DFT results

DFT (r2SCAN) predicts that monoclinic Ni4AlGe3 (Cm) has a mass density of 7.57 g cm⁻³, a ΔE vs. competing phases of 51 meV per atom, a cohesive energy Ec of 4.55 eV/atom and a N(EF) of 0.46 per eV per atom.

r2SCAN+rVV10 predicts that Hg2GeSe4 (I-4) has a mass density of 7.10 g cm⁻³, a ΔE vs. competing phases of -13 meV per atom and a cohesive energy Ec of 2.62 eV/atom. Experiment gives Hg2GeSe4 (I-4) a density of 7.223 g/cm³ (low-temperature tetragonal, 298 K, calculated from lattice parameters, X-ray).

DFT (r2SCAN) predicts that orthorhombic Bi2SiO5 (Cmc21) (nonmagnetic calculation) has a mass density of 7.82 g cm⁻³ and a cohesive energy Ec of 4.91 eV/atom.

r2SCAN+rVV10 predicts that orthorhombic TaTe5 (Cmcm) has a mass density of 7.16 g cm⁻³, a ΔE vs. competing phases of 66 meV per atom, a cohesive energy Ec of 3.62 eV/atom and a N(EF) of 0.48 per eV per atom.

DFT (r2SCAN) predicts that cubic Tm4Os7Ge6 (Im-3m) has a mass density of 14.36 g cm⁻³, a ΔE vs. competing phases of 7 meV per atom and a N(EF) of 0.89 per eV per atom.

DFT (r2SCAN) gives orthorhombic Li6Sr5 (Cmmm) a mass density of 1.88 g cm⁻³, a ΔE vs. competing phases of 34 meV per atom, a cohesive energy Ec of 1.65 eV/atom and a N(EF) of 0.74 per eV per atom.

DFT (r2SCAN) predicts that orthorhombic Pd2Te (Pnma) has a mass density of 9.89 g cm⁻³, a cohesive energy Ec of 3.80 eV/atom and a N(EF) of 0.49 per eV per atom.

DFT (r2SCAN) gives MAX-phase Hf2AlC a mass density of 9.94 g cm⁻³, a ΔE vs. competing phases of 24 meV per atom, a cohesive energy Ec of 6.80 eV/atom and a N(EF) of 0.27 per eV per atom. As measured, it has a density of 9.94 g/cm³ (theoretical density from lattice parameters).